Simulation summary

Crystal, Symmetry, Method, Computed VBM–CBM gap [eV]
Li2YSi2, I4/mmm, GGA-PBE, 0.00